{"formula": "freestanding (001)-oriented monoclinic HfO2 (P21/c) thin film with a thickness of 6 cation layers", "case": "2×1 cell, bare faces, 2 dysprosium in place of hafnium and 1 oxygen vacancy per 53 Å² cell, dopants in the first cation layer from the surface", "xc": "PBEsol on r²SCAN+rVV10 geometries", "remark": "not checked against measurements", "solution energy per dysprosium atom from bixbyite Dy2O3, releasing monoclinic HfO2 [eV per Dy]": -0.272, "change in E_vac(dopant side) − E_vac(far side) due to doping [eV]": -0.63}
{"formula": "Cl_O in amorphous In-Ga-Zn-O (In:Ga:Zn = 1:1:2)", "case": "O site with d(O–Zn) = 1.98, 2.13 Å and d(O–In) = 2.11, 2.21 Å in the defect-free cell, ε_F at CBM, μ = ½E(Cl2) and ½E(O2)", "xc": "HSE06 (relaxed in HSE06)", "remark": "a learned potential made the glass; not checked against measurements; one site in one model; includes a lasting rearrangement of the glass", "defect formation energy E^f[X^q] for q = +1 [eV]": 1.89}
{"formula": "alpha-quartz SiO2", "sg": "P3221", "case": "C on O's site next to Zr on Si's site, charge +1, spin 1/2, about C1 symmetry, nucleus: Si with 4 O at 1.59 to 1.65 Å, 2.73 Å from the atom with the most spin", "xc": "r²SCAN on HSE06 geometries", "remark": "a lower, rearranged state exists", "∫(ρ↑ − ρ↓) dV over the atom's Voronoi cell [electrons]": 0.007}
{"formula": "clean Mo(110) surface", "case": "band of the symmetric Mo-N stretch of N bonded to two C and two Mo (mixed with the motion of the slab's own bonds; one mode per cell) at the reacting site before the step NMe2* → NMe* + CH3* (earlier: NMe2 is adsorbed alone), supercell cross-section 1.1 nm²", "xc": "DFT-PBEsol", "⟨d⟩ of the stretching bonds [Å]": 2.185}
{"formula": "sphalerite (ZnS)", "case": "interstitial gold atom (Au_i), in the energetically most favorable arrangement on its migration route", "xc": "hybrid DFT (HSE06)", "remark": "not checked against measurements", "lowest diagonal component of the elastic dipole tensor in its principal axes, for charge state +1 and a Fermi level at the valence band edge (positive if it swells the crystal) [eV]": 11.7, "intermediate principal value of the elastic dipole tensor (positive = expansive) for charge state +1, Fermi level at the VBM [eV]": 13.7, "largest elastic dipole eigenvalue at charge +1, Fermi energy at the valence-band maximum (positive if the lattice expands) [eV]": 16.1}
{"formula": "monoclinic HfO2", "case": "copper-magnesium pair (Cu_i–Mg_Hf), charge +2, spin 1/2, about C1 symmetry, nucleus: Mg with 7 O at 2.02 to 2.44 Å and 1 Cu at 2.49 Å, part of the defect, 2.15 Å from the atom with the most spin", "xc": "DD-PBE0 on HSE06 geometries", "remark": "the isotropic part lacks core polarization", "²⁵Mg isotropic hyperfine coupling constant [MHz]": 2.05, "anisotropic ²⁵Mg hyperfine coupling constant b (A∥ = a + 2b) [MHz]": -0.31}
{"formula": "4H-SiC", "sg": "No. 186", "case": "germanium-boron pair (Ge_Si–B_C), 4H polytype, charge +1, spin 1, on the hexagonal site of Si and the quasi-cubic site of C, about C1 symmetry, nucleus: Ge with 3 C at 1.94 to 1.96 Å and 1 B at 2.04 Å, part of the defect, 2.04 Å from the atom with the most spin", "xc": "r²SCAN on HSE06 geometries", "remark": "the ground state is unsure; the sign means little, as η is near 1", "nuclear quadrupole coupling constant C_Q of ⁷³Ge [MHz]": 13.2}
{"formula": "zircon-type HfSiO4", "case": "titanium-boron pair (Ti_Hf–B_Si), charge 0, spin 1/2, about Cs symmetry, nucleus: O with 1 Si at 1.64 Å, 1 Ti at 2.02 Å and 1 Hf at 2.31 Å, 2.84 Å from the atom with the most spin, mean of 2 alike", "xc": "PBEsol on HSE06 geometries", "remark": "a lower, rearranged state exists", "¹⁷O isotropic hyperfine coupling constant [MHz]": -2.49, "anisotropic ¹⁷O hyperfine coupling constant b (A∥ = a + 2b) [MHz]": -4.51, "nuclear quadrupole coupling constant of ¹⁷O [MHz]": -2.94, "∫(ρ↑ − ρ↓) dV over the atom's Voronoi cell [electrons]": 0.028}